r2SCAN on r2SCAN+rVV10 geometries run on bare amorphous InGaZnO4 substrate, surface O atom (bonded to Ga, and to C of the adsorbate; level with the adsorbate-free surface's top heavy atom) beside intact adsorbed hexafluoroacetylacetone (enol), coverage = 0.86/nm2 (remark: one small patch, and a learned potential made the glass; at best metastable, as a reacted form is lower; a bond of the surface opens) finished: ground-state q_Bader(O) = -1.20 e, atoms-in-molecules (AIM) charge on O with the core vacancy present and its charge counted = -0.70 e
DD-RSH-CAM run on rutile (TiO2), Ar_i center finished: nearest-neighbour distance d_NN of Ar (neighbour: O), charge 0 = 2.36 Å
r2SCAN-D4//ωB97X-D3(BJ) run on the gas-phase ion-pair formation e⁻ + Co(C2H4)2 → Co(C2H4)⁻ + C2H4⁺ + e⁻ (remark: not checked against measurements; a ground state's spin is unsure) finished: 0 K thermochemical threshold energy = 11.74 eV
r2SCAN+rVV10 run on α-cristobalite SiO2(101) with 4.9 single silanols per nm², band of the bend of OH bonded to Si (mixed with the Si-O stretch of OH bonded to Si; one mode per cell) at the reacting site before the step O-SiH3* + H2O → O-SiH2(OH)* + H2 (earlier: SiH3(NiPr2) binds at O-H and loses NiPr2 as HNiPr2), 1.6 nm² cell (remark: such values missed their lab check in r2SCAN+rVV10) finished: harmonic vibrational frequency = 880 cm-1
r2SCAN with semicore states run on amorphous In-Zn oxide (In:Zn = 1:2), O atom (bonded to 2 In and 2 Zn at 2.01 to 2.13 Å), defect-free, quenched sample 1 (remark: such values missed their lab check; a learned potential made the glass) finished: electric quadrupole coupling constant C_Q of the O-17 nucleus = -3.48 MHz
a collision-limit estimate on ωB97M(2)//PBE0-D3(BJ) run on the gas-phase reaction Pd(PF3)4 → Pd(PF3)3 + PF3 (remark: not checked against measurements) finished: log10 k_∞ (s⁻¹), upper bound, 200 °C = 10.8, log10 k_∞ (s⁻¹), upper bound, 300 °C = 12.6
LAK + Boltzmann transport run on fcc Cu(100) roughened by a compact island of about half a monolayer of its own atoms, 102 Å² surface cell (remark: the same calculation in r2SCAN missed its lab check) finished: diffuse scattering fraction 1 - p (0 for specular scattering) = 0.491, dρ/d(1/t) per surface in the thick-film limit = 5.60 μΩ cm nm
r2SCAN+rVV10 with HSE06 band edges run on trigonal Te (P3121), F on Te's site (remark: an unsure finite-size correction; spin-orbit coupling matters here, and is left out; a charge may not be stable; this method missed its lab check) finished: ε(1+/0) − E_v = 0.19 eV, E_c − ε(1+/0) = 0.43 eV, ε(0/1-) − E_v = 0.26 eV, E_c − ε(0/1-) = 0.35 eV
LDA on PBEsol geometries run on amorphous-phase Cu80Al20, prepared by the melt-quenching technique (remark: one sample is partly crystalline; a learned potential made the glass) finished: g(E_F) = 0.31 states/(eV atom)
r2SCAN run on amorphous In-Ga-Zn oxide (In:Ga:Zn = 1:1:2), Zn atom (bonded to 4 O; 3.48 Å from the defect) at interstitial H (charge -1; as H on metal; nearest metals Ga at 1.7 Å, In at 1.9 Å, Zn at 2.7 Å, In at 3.1 Å and Zn at 3.2 Å) (remark: such values missed their lab check; a learned potential made the glass; usually not the lowest form at this charge) finished: electric quadrupole interaction constant C_Q(⁶⁷Zn) = -20.6 MHz, quadrupole asymmetry parameter η = 0.81
r2SCAN+rVV10 run on free-standing (101) slab of tetragonal (P42/nmc) HfO2 with 8 cation layers, hkl relative to a 3.6 Å × 3.6 Å × 5.2 Å cell, unpassivated (remark: not checked against measurements) finished: surface energy (mean of both faces) = 1.56 J m-2, energy with respect to the bulk monoclinic (P21/c) phase = 399.4 meV per cation, energy of the parent bulk crystal relative to the bulk monoclinic (P21/c) phase = 127.8 meV per cation, vacuum-level difference ΔE_vac between the two sides (absolute value) = 0.00 eV
optB88-vdW//rev-vdW-DF2 run on SiOH* dissociation to OH* + Si* at the (0001) surface of ruthenium (remark: the same calculation in rev-vdW-DF2 missed its lab check) finished: forward barrier E_a,fwd, referenced to the adsorbed reactant = 1.35 eV